First-principles data

B at the Σ11 (113)[1-10] symmetric tilt grain boundary in fcc Au (one solute atom per 0.71 nm²) was studied in r2SCAN (remark: not checked against measurements), where its segregation energy to the free surface from an interstitial site in bulk gold, solute left where cleavage leaves it (negative if bound) equals -0.92 eV.